First-principles data

1. fluorinated m-HfO2(-111) with 18.3 F/nm², top Hf atom (originally bonded to 6 F; already out on the surface, 6.3 Å from its lattice site) carrying 2 N2H4, reconstructed surface, 1.31 nm² cell: r2SCAN+rVV10 (remark: the surface has many rebuilt forms, and lower ones may exist; the surface is metastable, as it has a lower form) Bader charge of the Hf atom 2.76 e, total Bader charge of the ligands 0.38 e, outward displacement of the Hf atom -0.43 angstrom, shortest Hf–surface bond length 2.17 angstrom, number of bonds anchoring the hafnium atom to the surface that remain 3
2. bare, unpassivated (10-10) AlN, C atom (bonded to 2 F and C) of intact adsorbed hexafluorobutadiene, 1.08 nm⁻² coverage: PBEsol ΔSCF on r2SCAN+rVV10 geometries (remark: its lab check passed, but had no case like this; at best metastable, as a reacted form is lower; less sure, as electrons probably drifted into a level that the hole pulls down) BE(C 1s) relative to E_vac of the surface prior to adsorption (single-line experimental calibration) 294.56 eV